| crystal | space group | theory | remark | density of states within about 0.2 eV of the Fermi level [states/eV per atom] |
|---|---|---|---|---|
| cubic ZnLa3O | Pm-3m | DFT-r2SCAN | doubtful | 0.610 |